## carbon (C) (Fd-3m), Si substituting for C at the 90° Shockley partial, Burgers vector 1/6⟨112⟩, line along ⟨110⟩, glide plane (111), core structure: glide set, with the double-period reconstruction, one defect per 10.1 Å of line
r2SCAN results
remark: not checked against measurements
transition level above the bulk valence band (0/-1, at the core): 3.19 eV

## gallium monoarsenide (GaAs) (F-43m), Be_i at the 90° As-core Shockley partial, Burgers vector 1/6⟨112⟩, line along ⟨110⟩, glide plane (111), core structure: glide set, with the double-period reconstruction, one defect per 16.0 Å of line
r2SCAN results
remark: not checked against measurements; includes the potential of a charged line, which depends on the cell
transition level above the bulk valence band (0/-2, at the core): 0.30 eV
transition level above the bulk valence band (-2/-3, at the core): 0.68 eV

## AlAs (F-43m), interstitial Cu at the As core of the 90° Shockley partial, Burgers vector 1/6⟨112⟩, line along ⟨110⟩, glide plane (111), core structure: glide set, with the double-period reconstruction, one defect per 16.1 Å of line
r2SCAN results
remark: not checked against measurements; includes the potential of a charged line, which depends on the cell
transition level above the bulk valence band (-1/-3, at the core): 0.86 eV

## aluminium nitride (AlN) (P6_3mc), substitutional Co on the Al site at a pure-screw threading dislocation (b = c), Burgers vector b = [0001], ξ ∥ [0001], most stable core structure found, defect spacing of 10.0 Å along the dislocation line
HSE06 on r2SCAN geometries results
remark: not checked against measurements
transition level above the bulk valence band (-1/-2, in the bulk): 5.55 eV

## elemental silicon (Si) (Fd-3m), Au_i at the Lomer dislocation, Burgers vector 1/2⟨110⟩, line along ⟨110⟩, glide plane (001), core structure: 5/7 ring, one defect per 15.4 Å of line
r2SCAN results
remark: not checked against measurements; the crystal between the cell's cores is strongly sheared
transition level above the bulk valence band (+1/0, at the core): 0.32 eV
transition level above the bulk valence band (0/-1, at the core): 0.46 eV
transition level above the bulk valence band (+1/0, in the bulk): 0.68 eV
transition level above the bulk valence band (0/-1, in the bulk): 0.70 eV

## carborundum (SiC) (P6_3mc), Si-site Mo at an a-type TED, 4H polytype, b = 1/3⟨11-20⟩, line direction [0001], slip plane (1-100), lowest-energy core found, defect spacing 10.1 Å along the line
r2SCAN results
remark: not checked against measurements
transition level above the bulk valence band (0/-1, at the core): 1.22 eV
transition level above the bulk valence band (+2/+1, in the bulk): 0.33 eV
transition level above the bulk valence band (+1/0, in the bulk): 0.87 eV

## indium monophosphide (InP) (F-43m), iron on the indium sublattice at the In-core 90° Shockley partial dislocation, Burgers vector 1/6⟨112⟩, line along ⟨110⟩, glide plane (111), core structure: glide set, with the double-period reconstruction, one defect per 16.7 Å of line
r2SCAN results
remark: not checked against measurements
transition level above the bulk valence band (0/-1, in the bulk): 0.71 eV

## GaSb (F-43m), Cd on Ga's site at the Ga core of the 90° Shockley partial, Burgers vector 1/6⟨112⟩, line along ⟨110⟩, glide plane (111), core structure: glide set, with the double-period reconstruction, one defect per 17.3 Å of line
r2SCAN results
remark: not checked against measurements; includes the potential of a charged line, which depends on the cell
transition level above the bulk valence band (0/-1, at the core): 0.13 eV

## boron monoarsenide (BAs) (F-43m), Fe_B at the As core of the 90° Shockley partial dislocation, Burgers vector 1/6⟨112⟩, line along ⟨110⟩, glide plane (111), core structure: glide set, with the double-period reconstruction, one defect per 13.5 Å of line
r2SCAN results
remark: not checked against measurements; an electronic state is unsure
transition level above the bulk valence band (+1/0, in the bulk): 0.34 eV
transition level above the bulk valence band (0/-1, in the bulk): 0.47 eV
transition level above the bulk valence band (-1/-2, in the bulk): 1.37 eV

## boron monophosphide (BP) (F-43m), P-on-B substitution in the P core of the 30° partial dislocation (Shockley type), Burgers vector 1/6⟨112⟩, line along ⟨110⟩, glide plane (111), core structure: glide set, with its core atoms paired along the line, one defect per 12.8 Å of line
r2SCAN results
remark: not checked against measurements
transition level above the bulk valence band (+1/0, at the core): 0.47 eV
transition level above the bulk valence band (+2/+1, in the bulk): 0.80 eV
transition level above the bulk valence band (+1/0, in the bulk): 1.17 eV

## gallium monophosphide (GaP) (F-43m), interstitial Li atom at the Ga-type core of a perfect 60-degree dislocation, Burgers vector 1/2⟨110⟩, line along ⟨110⟩, glide plane (111), core structure: glide set, with a 5/7 ring and a single period, one defect per 15.4 Å of line
r2SCAN results
remark: not checked against measurements; includes the potential of a charged line, which depends on the cell
transition level above the bulk valence band (+1/0, at the core): 0.72 eV
transition level above the bulk valence band (0/-1, at the core): 0.80 eV

## gallium mononitride (GaN) (P6_3mc), N-site H at an a-type TED, Burgers vector 1/3⟨11-20⟩, line along [0001], glide plane (1-100), core structure: 8 ring, one defect per 10.4 Å of line
r2SCAN results
remark: not checked against measurements
transition level above the bulk valence band (+2/+1, at the core): 0.76 eV
transition level above the bulk valence band (+1/0, at the core): 0.93 eV
transition level above the bulk valence band (0/-1, at the core): 1.85 eV
transition level above the bulk valence band (+2/0, in the bulk): 1.68 eV